Computed values

barium magnesium sulfide (Ba₂MgS₃) in Pnma / r2SCAN and r2SCAN+rVV10 / max. polar LO freq. 379 1/cm
Fe₄O₉P₂ in P2₁/c / r2SCAN+U and HSE06 / max. polar LO freq. 1171 1/cm
α-MnSO₄ / r2SCAN+U and HSE06 / max. polar LO freq. 1257 1/cm
K₂C₂O₄ in Pbam / DFT (r2SCAN) / max. polar LO freq. 1724 1/cm
Mn2TiSnO6 in R3 / r2SCAN+U and HSE06 / max. polar LO freq. 736 1/cm
nickel ruthenium fluoride (NiRuF₆) in R3̄ / r2SCAN+U and HSE06 / max. polar LO freq. 682 1/cm
B2 KCl / r2SCAN and r2SCAN+rVV10 / max. polar LO freq. 212 1/cm [experimental value: KCl (Fm-3m): zone-centre LO phonon = 214 cm⁻¹ (infrared reflectivity oscillator fit)]
Ag2PO3F in C2/c / DFT (r2SCAN) / max. polar LO freq. 1148 1/cm
beta-ZnPrPO in R3̄m / DFT (r2SCAN) / max. polar LO freq. 525 1/cm
TiMgSiO₅ in Cc / DFT (r2SCAN) / max. polar LO freq. 1048 1/cm
AgNiO₅As in P1̄ / r2SCAN+U and HSE06 / max. polar LO freq. 888 1/cm
perovskite BaZrS3 in Pnma / r2SCAN and r2SCAN+rVV10 / max. polar LO freq. 400 1/cm
calcium indium aluminum oxide (Ca₂InAlO₅) in Cmc2₁ / DFT (r2SCAN) / max. polar LO freq. 784 1/cm
Zn₄B₆O₁₂Te in I4̄3m / DFT (r2SCAN) / max. polar LO freq. 1118 1/cm
C₁₆H₁₂Ag₂N₈ in P1̄ / r2SCAN and r2SCAN+rVV10 / max. polar LO freq. 3119 1/cm
InZnAsTe in R3m / r2SCAN and r2SCAN+rVV10 / max. polar LO freq. 243 1/cm